Calculated properties

rVV10 gives NbSn2PtS8 (P2/m) a bulk modulus of 39 GPa.
PBEsol predicts that K2GeSnBi2 (#156) has a bulk modulus of 23 GPa.
PET-MAD-S 1.6 (machine-learned potential) predicts that sodium zinc arsenide (Na4ZnAs2) (#166) has a bulk modulus of 23 GPa.
PET-OMat-S (machine-learned potential) gives indium gallium aluminum arsenide (In4GaAl3As8) (#115) a bulk modulus of 56 GPa.
SevenNet-0 (machine-learned potential) predicts that Pb2CdSnTe4 (P2/m) has a bulk modulus of 38 GPa.
HSE06 gives intermetallic BaCaZn2Cd2 (#164) a bulk modulus of 31 GPa.
PBEsol predicts that thallium gold antimonide (TlAu2Sb) (#166) has a bulk modulus of 68 GPa.
PBEsol gives CaAuAs (P-6m2) a bulk modulus of 68 GPa.
PBEsol gives intermetallic Rh2CoAl3 (#123) a bulk modulus of 205 GPa.
PBEsol predicts that intermetallic TaTiW2 (#225) has a bulk modulus of 234 GPa.
MACE-MPA-0 (machine-learned potential) gives strontium titanium lead oxide (Sr2TiPbO6) (#225) a bulk modulus of 139 GPa.
PBEsol predicts that Sn2GeSe3 (#156) has a bulk modulus of 49 GPa.
PET-OMAD-S (machine-learned potential) predicts that mercury scandium gold silicide (HgScAu2Si2) (#187) has a bulk modulus of 102 GPa.
PET-OMat-S (machine-learned potential) predicts that rubidium sodium aluminum silicide (RbNaAl2Si2) (#99) has a bulk modulus of 15 GPa.
PBEsol gives cesium lithium tin sulfide (CsLiSnS2) (#12) a bulk modulus of 16 GPa.
PBEsol predicts that Rb3ClBr2 (#164) has a bulk modulus of 15 GPa.
PBEsol gives intermetallic Ta5Nb (#123) a bulk modulus of 204 GPa.
rVV10 predicts that titanium triselenide (TiSe3) (#11) has a bulk modulus of 34 GPa.
MACE-MPA-0 (machine-learned potential) predicts that intermetallic Ta6Nb (#148) has a bulk modulus of 196 GPa.
PBEsol gives Ti4SiGe3 (#8) a bulk modulus of 142 GPa.
HSE03 predicts that intermetallic Nb5VAl2 (#139) has a bulk modulus of 165 GPa.
MACE-MPA-0 (machine-learned potential) predicts that intermetallic PtAl6 (#12) has a bulk modulus of 100 GPa.
HSE06 gives intermetallic WIr2In (#123) a bulk modulus of 257 GPa.
rVV10 gives Nb2SnS3Se3 (P3m1) a bulk modulus of 42 GPa.
MACE-MPA-0 (machine-learned potential) predicts that Zn3Ba3AsP2H3 (#146) has a bulk modulus of 51 GPa.
LC-ωPBE+SOC predicts that Li2CaPbBr6 (R3) has a bulk modulus of 22 GPa.
rVV10 predicts that HgSbP (#8) (remark: doubtful: it relaxed to a cell whose proportions differ from the given one's by over 8%) has a bulk modulus of 21 GPa.
PBEsol gives InGa4As5 (I-4m2) a bulk modulus of 66 GPa.
PBEsol gives ZnPb3STe3 (#38) a bulk modulus of 36 GPa.
BEEF-vdW gives Ca2SeH2 (#164) a bulk modulus of 41 GPa.
PET-OMAD-S (machine-learned potential) gives Ga6P4AsSb (#156) a bulk modulus of 68 GPa.
PBEsol predicts that Cd3Sc3As3Se2S (Cm) (remark: doubtful: it relaxed to a cell whose proportions differ from the given one's by over 8%) has a bulk modulus of 56 GPa.